{"compound": "Co1 Ta8(110) slab", "space_group": "No. 139", "system": "6.8 Å slab", "method": "optB88-vdW", "density of states within about 0.2 eV of the Fermi level [states/eV per atom]": 1.150}
{"compound": "Ni2MnGa", "space_group": "I4/mmm", "method": "WC", "density of states within about 0.2 eV of the Fermi level [states/eV per atom]": 0.437, "mean Fermi velocity [10⁵ m/s]": 4.631, "spin polarisation near the Fermi level [%]": 8.33, "largest spin moment on one atom [μB]": 3.319, "experimental value": "Ni2MnGa (L2_1 austenite, Fm-3m): ordered moment 3.84 μB (for Mn, neutron diffraction)"}
{"compound": "Cu1 Ge1 Sr1(001) slab", "space_group": "No. 198", "system": "12.9 Å slab", "method": "DFT (r2SCAN)", "density of states within about 0.2 eV of the Fermi level [states/eV per atom]": 0.529}
{"compound": "Mg4 Zn3(0001) slab", "space_group": "No. 176", "system": "6.9 Å slab", "method": "DFT (PBEsol)", "density of states within about 0.2 eV of the Fermi level [states/eV per atom]": 0.393}
{"compound": "Mo2 V5(100) slab", "space_group": "No. 12", "system": "4.5 Å slab", "method": "r2SCAN+SOC", "density of states within about 0.2 eV of the Fermi level [states/eV per atom]": 1.217}
{"compound": "Cu6 Mn1 Pt2(100) slab", "space_group": "No. 12", "system": "21.0 Å slab", "method": "DFT (PBEsol)", "remark": "not the ground state", "density of states within about 0.2 eV of the Fermi level [states/eV per atom]": 0.422, "spin polarisation near the Fermi level [%]": -5.37, "largest spin moment on one atom [μB]": 3.485}
{"compound": "Ir1 Pt1 Si2 Zr2(100) slab", "space_group": "No. 31", "system": "3.9 Å slab", "method": "r2SCAN+rVV10+SOC", "remark": "doubtful: the average over energy may be far from the value at the Fermi level itself, and can even change the other way", "density of states within about 0.2 eV of the Fermi level [states/eV per atom]": 0.782}
{"compound": "Ir5 Sc4 Ti1(110) slab", "space_group": "No. 123", "system": "8.7 Å slab", "method": "r2SCAN+D3(BJ)", "density of states within about 0.2 eV of the Fermi level [states/eV per atom]": 0.638}
{"compound": "Al3 Ir1 Rh2(110) slab", "space_group": "No. 123", "system": "8.4 Å slab", "method": "hybrid DFT (HSE06)", "density of states within about 0.2 eV of the Fermi level [states/eV per atom]": 0.318}
{"compound": "Cl1 H1 Y1 Zr1(11-20) slab", "space_group": "No. 160", "system": "5.3 Å slab", "method": "DFT (PBEsol)", "density of states within about 0.2 eV of the Fermi level [states/eV per atom]": 1.024}
{"compound": "Au1 Pt2", "space_group": "No. 164", "method": "DFT (PBEsol)", "density of states within about 0.2 eV of the Fermi level [states/eV per atom]": 1.177, "mean Fermi velocity [10⁵ m/s]": 4.183}
{"compound": "Ni4 Rh1", "space_group": "No. 87", "method": "hybrid DFT (HSE06)", "density of states within about 0.2 eV of the Fermi level [states/eV per atom]": 0.372, "spin polarisation near the Fermi level [%]": -35.52, "largest spin moment on one atom [μB]": 0.973}
{"compound": "Rh6 Ta7(10-11) slab", "space_group": "No. 166", "system": "8.8 Å slab", "method": "hybrid DFT (HSE06)", "density of states within about 0.2 eV of the Fermi level [states/eV per atom]": 0.784}
{"compound": "Al1 La1 Si2(11-20) slab", "space_group": "No. 164", "system": "10.4 Å slab", "method": "BEEF-vdW", "density of states within about 0.2 eV of the Fermi level [states/eV per atom]": 0.371}
{"compound": "In1 Pt2 Ti2(100) slab", "space_group": "No. 127", "system": "11.0 Å slab", "method": "HSEsol", "density of states within about 0.2 eV of the Fermi level [states/eV per atom]": 0.588}
{"compound": "Al1 Co1 Cu1(100) slab", "space_group": "No. 11", "system": "15.4 Å slab", "method": "vdW-DF-cx", "density of states within about 0.2 eV of the Fermi level [states/eV per atom]": 0.878, "spin polarisation near the Fermi level [%]": -55.82, "largest spin moment on one atom [μB]": 1.391}
{"compound": "In2 Mg1 Rh3(10-10) slab", "space_group": "No. 164", "system": "7.7 Å slab", "method": "HISS", "density of states within about 0.2 eV of the Fermi level [states/eV per atom]": 0.248}
{"compound": "In2 N1 Ni6(111) slab", "space_group": "No. 225", "system": "8.7 Å slab", "method": "DFT (PBEsol)", "density of states within about 0.2 eV of the Fermi level [states/eV per atom]": 0.744}
{"compound": "Ag1 Ce1 Pb1", "space_group": "No. 186", "method": "SCAN+rVV10", "density of states within about 0.2 eV of the Fermi level [states/eV per atom]": 0.231, "spin polarisation near the Fermi level [%]": 55.06, "largest spin moment on one atom [μB]": 0.992}
{"compound": "Nb8 Rh1(110) slab", "space_group": "No. 139", "system": "13.7 Å slab", "method": "r2SCAN+rVV10", "density of states within about 0.2 eV of the Fermi level [states/eV per atom]": 0.859}
{"compound": "B4 Cr1 Ta1", "space_group": "No. 191", "method": "DFT (r2SCAN)", "density of states within about 0.2 eV of the Fermi level [states/eV per atom]": 0.229, "spin polarisation near the Fermi level [%]": 16.39, "largest spin moment on one atom [μB]": 2.363}
{"compound": "TiW8", "space_group": "I4/mmm", "method": "DFT (r2SCAN)", "density of states within about 0.2 eV of the Fermi level [states/eV per atom]": 0.320}
{"compound": "RuB", "space_group": "P63/mmc", "system": "(10-10) surface, 12.3 Å film", "method": "DFT (PBEsol)", "density of states within about 0.2 eV of the Fermi level [states/eV per atom]": 0.411}
{"compound": "In1 Sr4 Zn1", "system": "(110) film, film thickness ~8 Å", "method": "optB88-vdW", "density of states within about 0.2 eV of the Fermi level [states/eV per atom]": 0.868}
{"compound": "Al3 Rh1 Ru2", "space_group": "No. 123", "method": "r2SCAN+D3(BJ)", "density of states within about 0.2 eV of the Fermi level [states/eV per atom]": 0.592}
{"compound": "Mn1 Sn2 Te4", "space_group": "No. 12", "method": "hybrid DFT (HSE06)", "density of states within about 0.2 eV of the Fermi level [states/eV per atom]": 0.287, "spin polarisation near the Fermi level [%]": 2.26, "largest spin moment on one atom [μB]": 4.306}
{"compound": "Hf2 Te6 Ti1", "space_group": "No. 148", "method": "r2SCAN+D3(BJ)-ATM+SOC", "density of states within about 0.2 eV of the Fermi level [states/eV per atom]": 0.358}
{"compound": "Ag4 Au1", "space_group": "No. 139", "method": "hybrid DFT (HSE06)", "density of states within about 0.2 eV of the Fermi level [states/eV per atom]": 0.245}
{"compound": "SrMgPt2Si2", "space_group": "P-3m1", "system": "(10-10) surface, 11.0 Å film", "method": "DFT (PBEsol)", "remark": "doubtful", "density of states within about 0.2 eV of the Fermi level [states/eV per atom]": 0.499}
{"compound": "Nb1 V2(10-10) slab", "space_group": "No. 194", "system": "8.7 Å slab", "method": "hybrid DFT (HSE06)", "density of states within about 0.2 eV of the Fermi level [states/eV per atom]": 0.716}
{"compound": "Si1 W1 Zr1", "system": "(001) film, slab thickness of about 8 Å, indexed in the ordered cell, Zr atoms nearest the surface replaced with Ta", "method": "DFT (PBEsol)", "density of states within about 0.2 eV of the Fermi level [states/eV per atom]": 0.638}
{"compound": "Ag1 Ga1 Sc1", "system": "(100) film, thickness ≈ 9 Å, indexed as {11-20} in the underlying hexagonal cell", "method": "DFT (r2SCAN)", "density of states within about 0.2 eV of the Fermi level [states/eV per atom]": 0.662}